Calculated properties

C20H14N2S6 (P21/c, No. 14)
functional: rVV10
min. optical phonon freq. at Γ (imag. as negative): 29.62 1/cm

IrTi2Si2 (P4/mbm, No. 127)
functional: PBEsol
min. optical phonon freq. at Γ (imag. as negative): 82.61 1/cm

ZnCd3Mg2Se6 (P2/m, No. 10)
functional: SevenNet-0 (machine-learned potential)
min. optical phonon freq. at Γ (imag. as negative): -74.40 1/cm

W2CrTa3C3 (P3m1, No. 156)
functional: MACE-MPA-0 (machine-learned potential)
min. optical phonon freq. at Γ (imag. as negative): 48.08 1/cm